Computed values

Be2Ge2Sb3P (C2, #5) was studied in r²SCAN, where its density ρ equals 5.01 g/cc, its decomposition energy (negative if stable) equals 53 meV per atom and its crystal binding energy relative to isolated atoms equals 3.35 eV/atom.
CoFeY (Imma, #74) was studied in r²SCAN, where its cell volume per atom equals 16.1 A^3/atom.
Al5Ti2Hf (I4/mmm, #139) was studied in anisotropic Eliashberg theory in r2SCAN, where its superconducting transition temperature from anisotropic Eliashberg theory with the r2SCAN functional equals 0.0 K.
Within HSE, Ba8In8O19 (Cm) is found to have a total magnetic moment per atom of 0.00 μB/atom.
Ho2SBr2 (R-3m, #166) was studied in r²SCAN, where its E(first peak) − E(first inflection) equals 0.7 eV.
YLa3O6 (R-3, #148) (temperature: 300) was studied in r²SCAN, where its lattice thermal conductivity along the most conductive direction at 300 K (BTE, r2SCAN) equals 7.58 W/m·K, its κ_L (avg., isotopically pure, 300 K, r2SCAN-BTE) equals 7.23 W/m·K, its four-phonon contribution to the total scattering rate of heat-carrying phonons at 300 K (BTE, r2SCAN) equals 2.8 %, its Λ at κ_cum/κ_L = 0.5 (r2SCAN phonon BTE, 300 K) equals 87.2 nm, its κ_lat along the a axis at 300 K from the phonon Boltzmann equation in r2SCAN equals 7.58 W/m·K and its κ_L along b at 300 K (r2SCAN, phonon BTE) equals 7.58 W/m·K.
ZnSr2GeSi2 (Pmm2, #25) was studied in phonons alone in r2SCAN, at 300 K, where its electron λ_mfp (300 K, r2SCAN) equals 5.0 nm.
Within r²SCAN, the (001) surface plane of Al2Zn4Sr3 (C2/m, #12) is found to have a surface energy per unit area of 0.57 J/m².